According to Boltzmann equation in r²SCAN+U, rhombohedral calcium zinc nickel oxide CaZn7Ni8O16 in R-3m, no. 166 (temperature: 300) (remark: without scattering by spins) has an average lattice thermal conductivity at room temperature from the Boltzmann transport equation with r2SCAN+U of 7.18 W/(m K), a κ_lat along the lowest-conductivity axis (T = 300 K, BTE, r²SCAN+U) of 7.11 W/(m K) and a κ_lat anisotropy ratio (max/min) at room temperature from BTE calculations using r2SCAN with a Hubbard U correction of 1.03.